Relaxed structures from a DFT study of interstitial O near the interface of amorphous ZrO2 on amorphous Al2O3

They can include metastable forms and reference structures, such as a clean host or a free molecule. Learned potentials proposed many of the starting structures, and made any amorphous part.

A periodic cell (Al52O159Zr40, charge -2), relaxed in r2SCAN:
251
Lattice="11 0 0 0 11 0 0 0 23.5601" pbc="T T T"
O 0.728 4.5 0.042
Zr 10.997 6.473 0.245
O 9.605 3.113 0.312
Zr 1.12 9.464 0.251
O 2.313 0.112 0.41
Zr 4.657 2.224 0.493
O 3.893 5.347 0.476
O 6.885 7.192 0.455
Zr 8.137 1.839 0.932
O 9.729 7.999 1.079
Zr 7.858 8.851 1.07
Zr 4.354 9.999 1.051
O 8.42 10.883 1.366
O 0.831 1.88 1.549
O 1.279 7.676 1.458
O 4.264 7.729 1.461
O 7.411 4.976 1.572
O 6.129 9.703 1.83
Zr 5.418 5.717 1.941
O 4.11 1.011 1.991
O 10.113 5.577 2.023
O 4.948 3.63 2.069
Zr 10.715 3.589 2.173
O 0.476 10.013 2.157
O 6.607 1.462 2.429
O 3.064 9.788 2.646
Zr 1.959 0.609 2.725
O 9.066 2.488 2.681
Zr 10.626 8.258 2.912
O 1.521 4.132 2.957
O 8.425 9.013 3.128
Zr 2.956 7.841 3.27
Zr 8.38 5.369 3.415
O 3.89 6.056 3.369
O 6.659 6.723 3.373
Zr 7.313 10.813 3.381
Zr 5.109 2.31 3.657
O 1.182 7.005 3.883
O 3.21 1.599 4.131
O 6.994 3.942 4.156
O 9.754 4.134 4.289
O 9.463 7.038 4.306
O 8.888 0.58 4.419
Zr 2.577 4.773 4.415
O 0.913 0.734 4.464
O 6.095 9.643 4.541
O 4.406 3.897 4.734
O 0.067 9.083 4.788
Zr 8.537 2.587 4.904
Zr 7.495 7.961 4.892
O 6.414 1.539 5.145
O 3.444 8.351 5.144
O 1.688 3.332 5.617
Zr 10.364 10.791 5.592
O 7.579 6.018 5.719
Zr 0.175 7.168 5.73
O 8.668 9.368 5.841
Zr 2.3 1.388 5.99
Zr 5.923 4.7 5.958
O 1.749 5.838 6.044
Zr 4.779 9.435 6.186
O 4.161 0.411 6.293
O 10.107 1.935 6.3
O 4.335 5.934 6.581
O 7.783 3.524 6.655
O 10.283 5.6 6.657
O 6.441 8.291 6.654
O 1.327 10.827 6.798
O 4.913 3.231 7.173
Zr 0.722 4.156 7.199
Zr 5.827 1.383 7.358
O 1.051 8.038 7.36
O 7.819 0.738 7.595
Zr 8.477 5.312 7.615
Zr 2.957 6.848 7.619
Zr 7.859 9.489 7.711
O 9.976 10.428 7.654
O 1.626 2.373 7.923
O 6.454 5.275 8.005
O 8.8 7.55 8.049
O 3.705 8.749 7.977
O 5.829 10.334 7.967
Zr 9.536 1.582 8.245
O 10.016 3.722 8.415
O 1.636 5.424 8.503
Zr 0.784 9.797 8.451
O 3.964 0.993 8.909
Zr 5.095 4.206 8.985
O 6.18 2.392 9.202
O 4.111 6.064 9.444
O 0.057 0.773 9.526
Zr 4.32 10.057 9.539
O 8.612 5.547 9.659
O 8.489 9.569 9.705
Zr 2.244 1.763 9.781
O 3.234 3.638 9.813
O 2.195 10.392 9.865
Zr 9.413 7.5 10.008
O 8.936 2.161 10.127
O 0.077 8.694 10.06
O 5.827 8.505 10.156
O 2.298 7.409 10.334
Zr 2.148 5.337 10.482
Zr 9.623 4.042 10.622
O 0.826 3.729 10.663
O 5.781 10.973 10.754
O 5.642 4.078 11.041
Zr 5.609 1.93 11.095
O 10.659 6.081 11.123
Zr 4.508 7.275 11.081
Zr 7.259 9.688 11.263
Zr 10.181 0.824 11.438
O 3.697 1.627 11.481
O 3.709 9.111 11.488
Zr 1.584 8.951 11.576
O 8.395 7.887 11.668
O 1.277 1.427 11.783
O 8.202 0.399 11.996
O 8.275 4.467 12.186
O 3.262 5.905 12.216
O 6.168 6.571 12.242
O 10.172 2.696 12.282
Al 6.55 4.841 12.278
O 10.931 10.091 12.317
Al 0.874 3.166 12.379
Al 2.729 1.226 12.923
O 6.455 2.146 12.945
Al 10.785 6.286 12.888
O 1.152 7.454 13.06
O 0.656 4.771 13.245
Al 7.523 7.376 13.171
O 6.932 9.127 13.241
O 2.11 10.463 13.406
Al 8.117 1.382 13.539
O 2.223 2.909 13.55
O 9.113 6.35 13.72
Al 2.754 6.594 13.81
O 4.23 0.653 13.857
O 9.798 0.731 13.915
O 6.628 4.64 14.049
Al 8.417 4.577 14.134
Al 0.308 10.673 14.061
O 3.562 8.193 14.159
Al 5.609 1.561 14.399
Al 3.572 10.013 14.434
O 8.659 2.848 14.486
O 4.38 5.875 14.678
O 7.018 0.517 14.751
Al 1.528 4.076 14.846
O 6.769 7.298 14.938
Al 6.852 9.754 14.884
O 0.865 1.196 15.067
Al 10.229 2.12 15.106
Al 4.915 7.542 15.194
Al 5.414 4.635 15.306
O 1.949 5.821 15.262
O 10.825 9.645 15.422
O 10.845 3.822 15.525
O 5.184 9.507 15.469
O 5.22 2.842 15.56
O 8.232 9.187 15.833
O 8.431 5.22 15.967
O 3.031 10.752 15.966
Al 8.213 7.306 16.076
Al 2.187 1.313 16.22
O 2.395 3.172 16.168
O 9.984 7.084 16.393
O 9.667 1.226 16.53
Al 9.337 10.425 16.548
Al 10.237 5.181 16.617
Al 0.054 8.456 16.706
O 4.321 7.384 16.857
Al 2.239 6.242 16.998
O 5.859 4.909 17.053
Al 4.345 10.273 17.166
Al 5.497 2.398 17.317
O 5.261 0.729 17.409
O 1.623 7.916 17.355
O 7.239 2.843 17.542
Al 7.638 4.656 17.498
O 0.69 5.526 17.57
O 7.374 7.171 17.667
Al 8.518 1.661 17.758
O 10.339 9.689 17.84
O 8.009 10.987 17.786
O 2.45 1.516 17.928
Al 2.536 3.36 17.959
Al 5.629 7.624 17.989
O 9.548 4.345 18.086
O 3.17 5.173 18.065
O 5.554 9.348 18.209
O 2.986 10.041 18.407
O 4.383 3.151 18.529
Al 4.877 4.967 18.614
Al 2.118 8.643 18.897
Al 6.908 10.236 18.897
O 1.143 3.543 19.112
Al 0.128 5.06 19.242
O 7.606 5.126 19.24
O 9.154 2.031 19.327
O 5.308 6.574 19.327
Al 2.681 0.488 19.436
Al 8.042 6.963 19.427
Al 10.665 10.352 19.461
O 9.771 6.832 19.643
O 0.853 0.595 19.734
O 7.715 8.855 19.669
Al 8.781 3.818 19.751
O 0.665 8.958 19.874
O 3.032 7.901 20.181
O 6.683 0.425 20.257
Al 0.979 2.281 20.337
O 1.107 6.209 20.261
O 2.74 2.001 20.428
O 5.289 4.415 20.395
Al 3.949 3.216 20.621
O 9.416 10.762 20.601
Al 8.252 1.27 20.73
O 10.219 4.24 20.694
Al 10.992 7.533 20.668
O 3.732 10.644 20.765
O 7.771 3.014 20.976
Al 5.776 6.036 21.095
Al 2.686 6.303 21.056
O 7.283 6.97 21.115
Al 3.975 8.893 21.342
O 2.953 4.529 21.371
Al 7.248 8.694 21.368
Al 5.273 0.289 21.461
O 5.048 2.209 21.605
O 5.665 9.37 21.624
Al 6.381 3.412 21.876
O 4.401 6.929 21.871
O 0.464 2.398 22.024
O 0.071 8.057 22.37
Al 9.421 10.637 22.377
O 8.413 1.041 22.496
Al 10.368 3.871 22.476
O 6.444 5.049 22.483
O 8.328 9.271 22.617
O 2.049 6.414 22.778
O 9.383 5.554 22.876
O 3.175 8.869 23.02
O 0.011 10.926 23.006
O 5.113 0.321 23.249
Al 2.505 4.534 23.155
Al 1.287 1.535 23.408
O 2.792 2.76 23.423
O 6.561 2.734 23.535
Al 7.723 5.7 23.51
Al 3.575 7.067 23.506

A periodic cell (Al52O159Zr40, charge -1, net moment 1 μB), relaxed in r2SCAN:
251
Lattice="11 0 0 0 11 0 0 0 23.5601" pbc="T T T"
O 0.718 4.507 0.08
Zr 0.015 6.53 0.186
O 9.629 3.1 0.339
Zr 1.1 9.464 0.305
O 2.306 0.119 0.468
Zr 4.622 2.225 0.467
O 3.857 5.344 0.477
O 6.995 7.236 0.455
Zr 8.13 1.885 0.935
O 9.879 8.164 0.999
Zr 7.928 8.898 1.032
Zr 4.389 9.989 1.039
O 1.362 7.626 1.448
O 4.309 7.713 1.442
O 8.495 10.963 1.391
O 7.38 4.954 1.533
O 0.818 1.895 1.577
O 6.2 9.757 1.774
Zr 5.384 5.701 1.928
O 4.207 1.01 1.994
O 4.946 3.617 2.064
Zr 10.88 3.724 2.063
O 10.158 5.713 2.055
O 0.546 9.953 2.228
O 6.758 1.524 2.538
O 3.136 9.79 2.646
Zr 1.978 0.584 2.735
O 9.059 3.063 2.826
Zr 10.608 8.146 2.931
O 1.581 4.212 2.955
O 8.454 8.963 3.089
Zr 2.949 7.839 3.242
Zr 8.322 5.267 3.379
O 3.913 6.061 3.384
O 6.686 6.655 3.358
Zr 7.343 10.769 3.403
Zr 5.122 2.313 3.656
O 1.188 6.985 3.919
O 3.22 1.575 4.116
O 6.916 3.917 4.208
O 8.954 0.653 4.285
O 9.431 6.976 4.328
O 0.919 0.718 4.46
O 9.747 4.143 4.499
Zr 2.601 4.814 4.49
O 6.064 9.582 4.483
O 4.373 3.861 4.756
O 10.995 9.034 4.799
Zr 7.487 7.914 4.875
Zr 8.394 2.525 5.011
O 3.411 8.363 5.112
O 6.425 1.488 5.182
O 1.675 3.328 5.607
Zr 10.352 10.793 5.559
O 7.537 5.986 5.736
Zr 0.149 7.147 5.764
O 8.564 9.473 5.754
Zr 2.296 1.374 5.983
Zr 5.851 4.723 6.003
O 1.718 5.829 6.094
Zr 4.762 9.411 6.155
O 4.146 0.387 6.275
O 10.037 1.896 6.303
O 4.268 5.941 6.541
O 10.244 5.527 6.605
O 6.434 8.268 6.626
O 7.74 3.49 6.714
O 1.295 10.819 6.78
O 4.88 3.221 7.201
Zr 0.705 4.127 7.218
Zr 5.777 1.357 7.409
O 1.031 8.022 7.382
O 7.78 0.73 7.621
Zr 8.445 5.306 7.617
O 9.942 10.401 7.617
Zr 2.913 6.847 7.675
Zr 7.837 9.488 7.677
O 1.603 2.345 7.913
O 6.411 5.269 8.024
O 8.829 7.541 7.983
O 3.69 8.733 7.959
O 5.809 10.298 7.95
Zr 9.505 1.563 8.262
O 9.993 3.703 8.416
Zr 0.751 9.806 8.448
O 1.585 5.409 8.527
O 3.948 0.97 8.869
Zr 5.072 4.175 9.029
O 6.158 2.37 9.234
O 4.091 6.041 9.441
O 0.019 0.742 9.521
Zr 4.302 10.035 9.529
O 8.6 5.553 9.648
O 8.464 9.539 9.673
Zr 2.24 1.752 9.777
O 3.199 3.632 9.817
O 2.18 10.39 9.849
Zr 9.402 7.498 9.983
O 8.918 2.156 10.14
O 5.812 8.489 10.146
O 0.059 8.695 10.056
O 2.283 7.404 10.289
Zr 2.108 5.338 10.502
Zr 9.608 4.038 10.626
O 0.796 3.718 10.654
O 5.77 10.954 10.727
Zr 5.634 1.898 11.139
O 5.615 4.051 11.073
O 10.655 6.081 11.109
Zr 4.502 7.26 11.075
Zr 7.25 9.674 11.249
Zr 10.166 0.823 11.452
O 3.706 1.605 11.457
O 3.691 9.094 11.471
Zr 1.569 8.947 11.566
O 8.391 7.878 11.65
O 1.278 1.426 11.765
O 8.178 0.397 11.993
O 8.262 4.46 12.184
O 3.25 5.918 12.21
O 6.162 6.562 12.236
O 10.167 2.695 12.289
Al 6.537 4.831 12.292
O 10.93 10.093 12.314
Al 0.871 3.159 12.371
Al 2.734 1.222 12.909
Al 10.777 6.286 12.877
O 6.461 2.152 12.979
O 1.145 7.458 13.041
O 0.67 4.776 13.219
Al 7.522 7.37 13.162
O 6.931 9.122 13.229
O 2.11 10.469 13.402
O 2.224 2.904 13.538
Al 8.111 1.375 13.553
O 9.109 6.345 13.709
O 4.243 0.649 13.835
Al 2.75 6.603 13.806
O 9.796 0.73 13.907
O 6.624 4.64 14.062
Al 8.413 4.574 14.141
Al 0.311 10.676 14.062
O 3.558 8.198 14.156
Al 5.608 1.552 14.422
Al 3.574 10.019 14.43
O 8.655 2.846 14.492
O 4.377 5.875 14.673
O 7.017 0.504 14.762
Al 1.527 4.085 14.832
O 6.766 7.308 14.933
Al 6.85 9.739 14.879
O 0.861 1.203 15.063
Al 10.229 2.127 15.102
Al 4.91 7.542 15.191
Al 5.402 4.633 15.312
O 1.944 5.831 15.251
O 10.825 9.651 15.419
O 10.841 3.835 15.504
O 5.181 9.508 15.47
O 5.209 2.836 15.578
O 8.231 9.189 15.834
O 8.429 5.227 15.967
O 3.047 10.783 15.956
Al 8.209 7.313 16.076
Al 2.184 1.33 16.214
O 2.39 3.187 16.16
O 9.981 7.089 16.39
O 9.667 1.235 16.529
Al 9.331 10.434 16.545
Al 10.239 5.192 16.607
Al 0.049 8.463 16.704
O 4.309 7.378 16.855
Al 2.249 6.254 16.987
O 5.852 4.914 17.057
Al 4.347 10.288 17.164
Al 5.496 2.405 17.334
O 1.621 7.923 17.348
O 5.276 0.734 17.447
O 7.237 2.858 17.544
Al 7.634 4.671 17.498
O 0.7 5.524 17.552
O 7.364 7.176 17.665
O 8.009 0 17.787
Al 8.516 1.674 17.754
O 10.33 9.697 17.836
O 2.453 1.533 17.923
Al 2.525 3.377 17.951
Al 5.619 7.629 17.986
O 9.555 4.365 18.089
O 3.171 5.178 18.064
O 5.545 9.35 18.206
O 2.983 10.057 18.394
O 4.379 3.16 18.553
Al 4.877 4.979 18.616
Al 2.123 8.656 18.883
Al 6.892 10.256 18.886
O 1.141 3.549 19.113
Al 0.127 5.061 19.221
O 7.602 5.14 19.24
O 9.132 2.057 19.329
O 5.3 6.585 19.333
Al 2.675 0.498 19.427
Al 8.033 6.981 19.424
Al 10.66 10.373 19.449
O 9.762 6.854 19.632
O 0.848 0.613 19.725
O 7.703 8.875 19.666
Al 8.779 3.839 19.752
O 0.67 8.982 19.853
O 1.108 6.219 20.228
O 3.03 7.911 20.175
O 6.679 0.438 20.265
Al 0.982 2.291 20.341
O 2.737 2.001 20.436
O 5.301 4.426 20.405
Al 3.953 3.217 20.587
Al 0.003 7.55 20.625
O 9.425 10.808 20.604
Al 8.241 1.296 20.735
O 10.219 4.261 20.695
O 3.724 10.645 20.758
O 7.784 3.046 21.008
Al 2.685 6.304 21.027
Al 5.767 6.055 21.099
O 7.28 6.984 21.123
Al 3.961 8.9 21.348
Al 5.26 0.296 21.449
O 2.952 4.527 21.352
Al 7.244 8.715 21.364
O 5.04 2.224 21.604
O 5.654 9.374 21.643
Al 6.365 3.434 21.869
O 4.383 6.934 21.879
O 0.451 2.415 22.03
O 0.095 8.066 22.325
Al 9.441 10.684 22.371
O 8.405 1.072 22.518
Al 10.348 3.873 22.467
O 6.417 5.066 22.506
O 8.345 9.318 22.588
O 2.027 6.393 22.746
O 9.393 5.541 22.896
O 3.153 8.872 23.033
O 0.024 10.959 23.032
Al 2.497 4.53 23.129
O 5.08 0.335 23.231
Al 1.251 1.514 23.419
O 2.756 2.758 23.426
O 6.553 2.716 23.537
Al 7.723 5.712 23.495
Al 3.536 7.071 23.509

A periodic cell (Al52O159Zr40, charge -2), relaxed in r2SCAN:
251
Lattice="11 0 0 0 11 0 0 0 23.5601" pbc="T T T"
Al 3.33 7.132 0.02
O 0.766 4.493 0.087
Zr 0.103 6.574 0.195
Zr 1.206 9.453 0.247
Zr 4.68 2.277 0.418
O 7.015 7.23 0.402
O 2.393 0.157 0.489
O 9.671 3.06 0.471
O 3.765 5.414 0.496
Zr 8.18 1.773 0.831
O 10.294 8.389 1.029
Zr 4.571 9.941 0.97
O 1.81 7.62 1.143
Zr 8.129 8.689 1.234
O 4.443 7.776 1.324
O 7.478 4.962 1.448
O 8.544 10.905 1.458
O 0.938 1.907 1.617
Zr 5.424 5.83 1.835
O 6.319 9.747 1.795
O 5.073 3.717 1.935
O 4.417 1.133 2.005
O 10.393 5.769 2.067
Zr 0.06 3.757 2.151
O 1.016 9.899 2.502
O 3.383 9.909 2.593
Zr 2.297 0.725 2.728
O 7.097 1.738 2.652
O 10.662 10.128 2.992
O 1.694 4.162 3.093
Zr 10.53 7.936 3.101
Zr 8.436 5.399 3.164
Zr 3.016 7.934 3.162
O 4.007 6.181 3.327
O 6.716 6.705 3.315
O 8.481 9.018 3.328
Zr 7.412 10.81 3.361
O 9.524 3.526 3.514
Zr 5.256 2.533 3.612
O 1.433 6.887 3.676
O 3.419 1.671 4.166
O 6.999 4.037 4.242
O 1.101 0.843 4.438
O 9.393 6.825 4.439
O 8.904 0.581 4.615
O 4.41 4.044 4.648
Zr 2.581 5.152 4.567
O 6.204 9.711 4.61
Zr 7.423 7.922 4.922
O 0.211 8.742 5.019
Zr 8.358 2.577 5.07
O 3.519 8.481 5.053
O 6.385 1.633 5.216
Zr 10.658 10.629 5.283
O 1.865 3.495 5.679
O 7.367 6.111 5.933
Zr 2.379 1.498 5.998
Zr 5.779 4.794 5.992
O 8.878 8.943 5.985
O 1.37 6.015 6.132
Zr 4.75 9.488 6.209
O 4.157 0.462 6.334
O 10.105 2.364 6.319
Zr 10.55 7.234 6.269
O 9.974 5.219 6.385
O 4.006 5.948 6.437
O 6.459 8.433 6.732
O 1.361 10.85 6.714
O 7.561 3.493 6.762
Zr 0.57 4.139 7.095
O 4.745 3.277 7.191
Zr 5.787 1.492 7.356
O 7.838 0.863 7.511
O 9.978 10.585 7.479
O 0.954 8.113 7.566
Zr 7.869 9.749 7.592
Zr 8.331 5.24 7.709
Zr 2.714 6.904 7.655
O 1.468 2.345 7.919
O 9.286 7.217 7.947
O 3.683 8.774 7.968
O 5.832 10.471 8.002
O 6.28 5.32 8.075
Zr 9.602 1.667 8.184
Zr 0.726 9.931 8.439
O 9.91 3.813 8.524
O 1.443 5.42 8.525
O 3.897 1.049 8.92
Zr 4.962 4.199 9.033
O 6.127 2.437 9.223
O 3.971 6.067 9.417
O 0.008 0.768 9.528
O 8.359 9.37 9.509
Zr 4.277 10.091 9.528
Zr 2.177 1.795 9.779
O 3.103 3.666 9.832
O 8.447 5.569 9.755
O 2.159 10.433 9.858
Zr 9.444 7.446 10.008
O 8.912 2.125 10.1
O 10.989 8.796 10.074
O 5.751 8.514 10.161
O 2.188 7.43 10.295
Zr 2.007 5.364 10.473
Zr 9.536 4.021 10.641
O 0.722 3.728 10.68
O 5.748 10.971 10.765
Zr 4.428 7.267 11.048
Zr 5.573 1.925 11.115
O 5.528 4.078 11.087
O 10.641 6.095 11.126
Zr 7.217 9.642 11.201
Zr 10.144 0.827 11.442
O 3.66 1.645 11.48
O 3.64 9.106 11.461
Zr 1.522 8.973 11.556
O 8.399 7.905 11.654
O 1.233 1.439 11.781
O 8.179 0.346 11.963
O 8.204 4.447 12.207
O 3.198 5.943 12.205
O 6.127 6.585 12.218
O 10.102 2.687 12.295
Al 6.485 4.854 12.283
O 10.899 10.104 12.332
Al 0.81 3.167 12.385
Al 2.696 1.236 12.918
O 6.443 2.13 12.947
Al 10.746 6.297 12.907
Al 7.492 7.377 13.145
O 1.105 7.471 13.062
O 0.601 4.772 13.242
O 6.883 9.124 13.192
O 2.084 10.481 13.399
Al 8.09 1.362 13.525
O 2.171 2.91 13.547
O 9.069 6.345 13.709
O 4.207 0.666 13.849
Al 2.718 6.617 13.805
O 9.769 0.729 13.909
Al 8.37 4.561 14.132
O 6.585 4.657 14.056
Al 0.286 10.678 14.064
O 3.53 8.204 14.171
Al 5.593 1.551 14.412
Al 3.545 10.024 14.423
O 8.614 2.834 14.496
O 7.001 0.493 14.736
O 4.352 5.891 14.694
Al 1.497 4.068 14.84
O 6.753 7.317 14.928
Al 6.837 9.729 14.853
O 0.831 1.19 15.084
Al 10.189 2.11 15.112
O 1.921 5.812 15.242
Al 4.895 7.555 15.2
Al 5.385 4.647 15.317
O 10.805 9.634 15.409
O 10.817 3.805 15.516
O 5.171 9.51 15.459
O 5.205 2.855 15.555
O 8.218 9.177 15.815
O 8.415 5.208 15.974
O 3.017 10.752 15.955
Al 8.2 7.297 16.075
Al 2.173 1.306 16.219
O 2.376 3.169 16.161
O 9.977 7.068 16.38
O 9.621 1.204 16.526
Al 9.321 10.403 16.542
Al 10.222 5.163 16.607
Al 0.05 8.442 16.685
O 4.353 7.4 16.877
Al 2.218 6.216 16.977
O 5.864 4.892 17.066
Al 4.367 10.274 17.142
O 5.248 0.749 17.341
Al 5.487 2.411 17.307
O 1.629 7.898 17.303
Al 7.647 4.629 17.513
O 0.689 5.484 17.54
O 7.232 2.823 17.559
O 7.391 7.174 17.688
Al 8.49 1.62 17.775
O 10.338 9.674 17.825
O 8.017 10.936 17.826
O 2.454 1.516 17.925
Al 2.526 3.356 17.95
O 3.183 5.169 18.039
Al 5.652 7.638 18.011
O 9.564 4.317 18.088
O 5.586 9.365 18.222
O 3.005 10.045 18.369
O 4.375 3.148 18.549
Al 4.889 4.976 18.613
Al 2.165 8.628 18.833
Al 6.96 10.166 18.967
O 1.158 3.524 19.123
Al 0.145 5.037 19.226
O 9.16 2.004 19.329
O 7.639 5.098 19.253
O 5.341 6.57 19.346
Al 2.704 0.475 19.426
Al 10.703 10.342 19.436
Al 8.047 6.926 19.471
O 0.873 0.592 19.742
O 9.784 6.808 19.651
Al 8.827 3.796 19.765
O 7.705 8.783 19.775
O 0.716 8.952 19.797
O 1.167 6.221 20.129
O 3.094 7.893 20.102
O 6.736 0.404 20.274
O 2.759 1.971 20.446
Al 1.006 2.275 20.369
O 5.355 4.397 20.378
Al 3.988 3.187 20.551
Al 0.057 7.528 20.594
O 9.474 10.723 20.614
Al 8.308 1.228 20.744
O 10.26 4.229 20.719
O 3.804 10.619 20.708
O 7.863 2.996 21.042
Al 2.732 6.293 20.966
Al 5.734 6.028 21.137
O 7.307 6.879 21.198
O 3.006 4.509 21.295
Al 4.015 8.854 21.314
Al 5.311 0.27 21.439
Al 7.281 8.612 21.513
O 5.085 2.201 21.553
O 5.698 9.341 21.689
Al 6.404 3.406 21.825
O 4.355 6.927 21.877
O 0.465 2.395 22.063
O 0.152 8.102 22.268
Al 9.507 10.542 22.391
O 8.462 0.947 22.505
Al 10.382 3.865 22.542
O 6.368 5.013 22.535
O 1.977 6.339 22.602
O 8.443 9.183 22.682
O 9.451 5.526 22.914
O 3.152 8.923 22.927
Al 2.517 4.544 23.077
O 0.063 10.955 23.083
O 5.171 0.365 23.211
O 2.803 2.775 23.39
Al 7.747 5.724 23.401
Al 1.306 1.52 23.451
O 6.626 2.663 23.478
